crystal  space group  system  functional  remark  result
gas-phase ligand-exchange reaction TaCl5 + BH3 → TaHCl4 + BH2Cl  -  -  collision-limit rate theory on ωB97M-V//ωB97X-D3(BJ)  not checked against measurements; no saddle was found, and the real rate may be far lower  log10 of an upper bound on the rate constant in cm³ molecule⁻¹ s⁻¹ (100 °C, high-pressure limit) -10.4; log10 of an upper bound on the rate constant in cm³ molecule⁻¹ s⁻¹ (200 °C, high-pressure limit) -9.9; log10 of an upper bound on the rate constant in cm³ molecule⁻¹ s⁻¹ (300 °C, high-pressure limit) -9.6; log10 of an upper bound on the rate constant in cm³ molecule⁻¹ s⁻¹ (400 °C, high-pressure limit) -9.4
amorphous Si3N4 with 4.3 NH2 and 4.3 NH per nm²  -  tetraisopropoxohafnium adsorbed on a full inhibitor layer of acetic acid (bound by AcOH + NH2* → C2H3O2* + NH3; 4.3 per nm²), 1.16 nm² cell  transition-state theory on HSE06-D3(BJ)//r2SCAN+rVV10  not checked against measurements; crowded by its periodic images; one patch of a glass that a learned potential made; the slab has a lower form; with estimated vibrations  log10 of the rate constant of molecular desorption in s⁻¹ (150 °C) 12.7
Zr(NMe2)4 adsorbed on Si(110), with one H on each top Si atom  -  adsorbed without dissociation, 0.80/nm²  r2SCAN+rVV10  -  shortest nonbonded distance from adsorbate H to surface Si 2.91 Å; largest change in Zr-N bond length on adsorption 0.011 Å
dried a-SiO2 with strained, exposed Si atoms and 1.4 free OH groups per nm²  -  O atom (in C8H11O2Si; bonded to C and Si; one of 2 alike) of reacted SiPh(OMe)3 (split into C8H11O2Si (on O) and CH3O (on Si)), adsorbed at an areal density of 0.69/nm²  PBEsol ΔSCF on r2SCAN+rVV10 geometries  not checked against measurements; one small patch, and a learned potential made the glass; the surface is metastable, as it has a lower form; other products may be lower  core-level O 1s binding-energy shift (relative to O bonded to C and Si in gaseous SiPh(OMe)3) -0.85 eV
SiH2(NHtBu)2 adsorbed on bare monoclinic HfO2(-111)  -  coverage 0.76 per nm², intact  rev-vdW-DF2//r2SCAN+rVV10  not checked against measurements; at best metastable, as a reacted form is lower in r2SCAN+rVV10  adsorption energy (negative if bound) -2.01 eV
Mo  Im-3m  free-standing (100) slab, 1.1 nm thick,, slab of 7 atomic layers, ordered F adlayer (10.1 atoms/nm²) on the top surface  r2SCAN  its moments are unsure; a lower magnetic state may have been missed  largest atomic magnetic moment 0.00 μB
gas-phase dissociative electron attachment e⁻ + W(iPr)Cl5 → WCl5 + iPr⁻  -  -  r2SCAN-D4//ωB97X-D3(BJ)  not checked against measurements  thermochemical threshold energy at 0 K 1.19 eV
an extra Be atom in amorphous InGaZnO4  -  charge +2, mean over cells  r2SCAN+rVV10 on r2SCAN geometries  not checked against measurements; a learned potential made the glass; a lower path may be missing  barrier to migrate 10 Å from its lowest site 2.52 eV
low-density amorphous InGaZnO4 (5.24 g/cm³)  -  In atom (neighbours O at 2.12, 2.13, 2.14, 2.17 and 2.20 Å; nearest metal In at 3.23 Å; 3.73 Å from the defect) at an O vacancy (charge +1; the missing O was bonded to 2 Ga and 1 Zn; nearest metals Ga at 1.8 Å, Zn at 2.1 Å, Ga at 2.5 Å, In at 3.4 Å and In at 3.7 Å)  LAK on r2SCAN geometries  not checked against measurements; a learned potential made the glass; the isotropic part lacks core polarization; this form is never the stable one in HSE06  isotropic ¹¹⁵In hyperfine coupling 32.1 MHz; principal ¹¹⁵In hyperfine value (smallest in size) 30.3 MHz; principal ¹¹⁵In hyperfine value (middle in size) 31.4 MHz; principal ¹¹⁵In hyperfine value (largest in size) 34.5 MHz
an isolated pair of neutral He and V atoms  -  lowest electronic state found, classical scattering by the repulsive part of the potential, by centre-of-mass energy  scalar-relativistic PBE0  not checked against measurements  momentum-transfer cross section (at 100 eV) 1.23 Å²; momentum-transfer cross section (at 300 eV) 0.572 Å²; momentum-transfer cross section (at 1000 eV) 0.217 Å²; momentum-transfer cross section (at 3000 eV) 0.0698 Å²
clean TiN (100) facet  -  reaction RuO4 → RuO3* + O* at a full inhibitor layer of butanethiol (bound by BuSH → C4H9S* + ½ H2; 5.6 per nm²), less one molecule per cell,, surface cell area 1.78 nm²  r2SCAN+rVV10  its electronic state is in doubt; the inhibitors move aside, over an unknown barrier; the reference layer relaxed to a lower form  reacting Ru-O distance at the transition state 3.03 Å; reacting O-Ti distance at the transition state 2.50 Å
gaseous TaHF3⁻  -  singlet, anion of: trifluorohydridotantalum  B2GP-PLYP-D3(BJ)//ωB97X-D3(BJ)  -  electronic energy of the triplet relative to the singlet 0.43 eV
a 4-layer stack of MoSe2 in AbA CaC BcB CbC stacking  -  sites lettered from the bottom, anions in capitals  optB86b-vdW  not checked against measurements  lattice constant (fixed at the lone layer's) 3.291 Å; interlayer binding energy (per interface) 25.10 meV/Å²; electrostatic potential step (vacuum above minus below) 104.6 mV; out-of-plane 2D polarization (positive upward) 0.926 pC/m
gas-phase dissociative ionization e⁻ + AlMe2(CH2Ph) → AlMe(CH2Ph) + CH3⁺ + 2 e⁻  -  -  ωB97M-V//ωB97X-D3(BJ)  not checked against measurements  thermochemical threshold energy at 0 K 13.38 eV
CH3C(CH)CH2* → CH3C(CH)CH* + H* on the Si-terminated (10-11) surface of hexagonal MoSi2  -  -  harmonic transition-state theory on optB88-vdW//rev-vdW-DF2  the same calculation in rev-vdW-DF2 missed its lab check on barriers  log10 of the forward rate constant in s⁻¹ (200 °C) 6.7; log10 of the forward rate constant in s⁻¹ (300 °C) 7.8; log10 of the forward rate constant in s⁻¹ (400 °C) 8.5; log10 of the backward rate constant in s⁻¹ (300 °C, per site at unit coverages) 3.4
CHCHCHCHCH(ads) → CHCHCHCHC(ads) + H(ads) on the Ir(111) surface  -  -  rev-vdW-DF2  this method missed its lab check  activation barrier from the adsorbed reactant 0.33 eV